Simulation summary

formula; space group; system; functional; remark; result
Mg4InSn; P4/mmm; -; MS-B86bl; -; N(E) within ~0.2 eV of E_F 0.311 states/eV per atom
SrCuAlSi2; I-4m2; -; LDA+SOC; -; N(E) within ~0.2 eV of E_F 0.263 states/eV per atom
PbPtO4; Cmmm; -; HSE06; -; N(E) within ~0.2 eV of E_F 0.046 states/eV per atom
TiAl2; P6/mmm; -; HSE06; -; "N(E) within ~0.2 eV of E_F 0.615 states/eV per atom; average v_F 3.979 10⁵ m/s"
Mn2AlGe; I4mm; uniaxially strained by +2% along [110], zero transverse strain; r²SCAN; doubtful: the average over energy may be far from the value at the Fermi level itself, and can even change the other way; N(E) within ~0.2 eV of E_F 0.609 states/eV per atom
ZrWC; P-62m; -; GGA-PBEsol; -; "N(E) within ~0.2 eV of E_F 0.710 states/eV per atom; shear modulus (VRH average) 115.6 GPa; E_Hill 301.0 GPa; c11 368.0 GPa; c12 230.2 GPa; c13 156.6 GPa"
CuGePTe; R3m; -; HSEsol; -; "N(E) within ~0.2 eV of E_F 0.203 states/eV per atom; average v_F 4.511 10⁵ m/s"
MnCo5Ni2; I4/mmm; -; PBEsol+SOC; -; "N(E) within ~0.2 eV of E_F 1.198 states/eV per atom; largest local magnetic moment (spin contribution) 2.861 μ_B; largest magnitude of the atomic orbital moment μ_L 0.079 μ_B"
Heusler ZrNi2In; -; -; LAK; -; "N(E) within ~0.2 eV of E_F 0.802 states/eV per atom; average v_F 3.399 10⁵ m/s"
BaCu2BP; I4mm; lattice fixed to that of BaIr2BP; HISS; -; N(E) within ~0.2 eV of E_F 0.323 states/eV per atom
FeMn3B2; Fmm2; -; AM05; -; N(E) within ~0.2 eV of E_F 1.018 states/eV per atom
Hf2PdN; R-3m; -; r²SCAN; -; "N(E) within ~0.2 eV of E_F 0.541 states/eV per atom; average v_F 4.220 10⁵ m/s; directionally averaged bare plasma frequency 4.460 eV; in-plane Drude plasma frequency 4.999 eV; c-axis Drude plasma frequency 3.113 eV; product of resistivity and electron mean free path, averaged over directions 12.08 10⁻¹⁶ Ω m²"
Fe8In; I4/mmm; -; r²SCAN+rVV10; -; "N(E) within ~0.2 eV of E_F 0.702 states/eV per atom; spin polarization near E_F -52.40 %; largest local magnetic moment (spin contribution) 2.850 μ_B"
NbRh3; Pm-3m; -; SCAN; -; "N(E) within ~0.2 eV of E_F 0.487 states/eV per atom; average v_F 5.689 10⁵ m/s"
CaRhAg; Imma; -; GGA-PBEsol; -; "N(E) within ~0.2 eV of E_F 0.732 states/eV per atom; shear modulus (VRH average) 42.05 GPa; E_Hill 110.9 GPa; directionally averaged bare plasma frequency 3.793 eV; product of resistivity and electron mean free path, averaged over directions 13.88 10⁻¹⁶ Ω m²; Poisson's ratio (Voigt–Reuss–Hill average) 0.319"
Co2Fe7; P-31m; -; TM; -; N(E) within ~0.2 eV of E_F 1.597 states/eV per atom
SrZrAu2; P4/mmm; -; r²SCAN+SOC; -; "N(E) within ~0.2 eV of E_F 0.725 states/eV per atom; average v_F 3.690 10⁵ m/s"
CaYZn4; Immm; -; rev-vdW-DF2; -; N(E) within ~0.2 eV of E_F 0.590 states/eV per atom
Ca2LuWO6; C2/m; lattice fixed to that of Sr2LuWO6; HISS; -; N(E) within ~0.2 eV of E_F 0.277 states/eV per atom
Y3InN; Pm-3m; lattice fixed to that of Sc3InN; rMS-RPBEl; -; N(E) within ~0.2 eV of E_F 0.296 states/eV per atom
TaTiSi2; Amm2; on the lattice of ZrTiSi2; GGA-PBEsol; -; "N(E) within ~0.2 eV of E_F 0.654 states/eV per atom; average v_F 3.727 10⁵ m/s; directionally averaged bare plasma frequency 4.358 eV; product of resistivity and electron mean free path, averaged over directions 11.73 10⁻¹⁶ Ω m²"
TaSi; Pnma; uniaxially strained by +1% along [001], zero transverse strain; r²SCAN; -; "N(E) within ~0.2 eV of E_F 0.468 states/eV per atom; elastic strain energy 2.052 meV atom⁻¹; uniaxial stress (tension positive) 4.243 GPa"
TiW; Imma; -; SOGGA; -; "N(E) within ~0.2 eV of E_F 1.141 states/eV per atom; average v_F 3.568 10⁵ m/s"
AuGeBi; P3m1; -; HSE06; -; "N(E) within ~0.2 eV of E_F 0.340 states/eV per atom; average v_F 10.87 10⁵ m/s"
beta-ZrSi; -; uniaxially strained by +1.2% along [010]; GGA-PBEsol; -; "N(E) within ~0.2 eV of E_F 0.281 states/eV per atom; average v_F 5.031 10⁵ m/s; elastic strain energy 2.398 meV atom⁻¹; uniaxial stress (tension positive) 3.690 GPa"
Sr2IrCu; R3m; -; PBEsol+SOC; -; N(E) within ~0.2 eV of E_F 0.534 states/eV per atom
Sr2Pd; I4/mcm; -; OFR2; -; N(E) within ~0.2 eV of E_F 0.486 states/eV per atom
Sc6Ga2C; Fm-3m; -; r²SCAN; doubtful: the average over energy may be far from the value at the Fermi level itself, and can even change the other way; N(E) within ~0.2 eV of E_F 0.855 states/eV per atom
Zr3TiSi4; Pm; -; HSE06; -; N(E) within ~0.2 eV of E_F 0.183 states/eV per atom
V2Pt3Zn; P4/mmm; +1.5% uniaxial strain along [001], other dimensions held; r²SCAN+SOC; -; "N(E) within ~0.2 eV of E_F 0.574 states/eV per atom; elastic strain energy 3.327 meV atom⁻¹; uniaxial stress (tension positive) 4.953 GPa"
HfZrRh6; P4/mmm; lattice fixed to that of HfNbRh6; r²SCAN; -; N(E) within ~0.2 eV of E_F 0.754 states/eV per atom
YPt2NiB; P4/mmm; -; BLYP; -; N(E) within ~0.2 eV of E_F 0.641 states/eV per atom